First-principles data

Calculations on selenium incorporated on the bismuth sublattice (SeBi) in Li3Bi (P63/mmc) (substitution level 1/6) with SevenNet-l3i5+D3(BJ) (machine-learned potential) yield an energy of substitution of -1.36 eV. Calculations on chromium incorporated on the tungsten sublattice (CrW) in WMoTe4 (Cm) (substitution level 1/6) with rVV10 yield an energy of substitution of 0.04 eV. With r2SCAN, we obtain for antimony incorporated on the niobium sublattice (SbNb) in Ba2ZrNbO6 (Fm-3m) (substitution level 1/4) (remark: doubtful: it includes the strain energy of another functional's geometry) an energy of substitution of 4.61 eV. Calculations on silver incorporated on the nickel sublattice (AgNi) (9-fold site) in Ni2Al5 (P63/mmc) (substitution level 1/8) with MACE-MPA-0 (machine-learned potential) yield an energy of substitution of 2.74 eV. Calculations on cadmium incorporated on the silver sublattice (CdAg) in La2AgCuSi2 (P-6m2) (substitution level 1/4) with PBEsol yield an energy of substitution of 0.18 eV. Calculations on fluorine incorporated on the oxygen sublattice (FO) (next to 3 Mg and 3 Zn) in Mg3ZnO4 (R-3m) (substitution level 1/16) with SevenNet-0 (machine-learned potential) yield an energy of substitution of 1.12 eV. With PBEsol, we obtain for iodine incorporated on the selenium sublattice (I_{Se}) (3-fold site) in Nb4VSe8 (P63/mmc) (substitution level 1/16) an energy of substitution of 0.47 eV. Calculations on phosphorus incorporated on the germanium sublattice (PGe) (site 5 of 7) in Ge7C (P3m1) (substitution level 1/28) with SevenNet-0 (machine-learned potential) (remark: doubtful: it relaxed to a cell whose proportions differ from the given one's by over 8%) yield an energy of substitution of -0.41 eV.